a free-standing (100) film of 6 cation layers cut from polar orthorhombic (Pca21) Hf0.5Zr0.5O2, polar axis c, Hf and Zr in alternate planes, 1×2 cell, bare, doped with 2 Gd for Hf and 1 O vacancy per 51 Å² cell, dopants in the outermost cation layer at the face with the lower vacuum level before doping by r2SCAN+rVV10 (remark: not checked against measurements; the doped film is only metastable) => mean effective coordination number of Gd 4.65, mean bond length of Gd 2.232 Å, mean Bader charge of Gd 2.08 e, shortest distance from Gd to Gd 3.80 Å, shortest distance from Gd to O vacancy 2.39 Å, mean change in the bond vectors far from the dopants 0.02 Å